reaction N2H4* → 2 NH2* on Ru(0001) precovered with 1.9 (MeCp) per nm², in-plane cell area 1.59 nm² by harmonic transition-state theory on RPBE//rev-vdW-DF2 (remark: any barrier to entering the layer is left out) -> log10 γ (reaction probability per gas-phase collision with the surface, no blocking by the layer, 300 °C) -4.8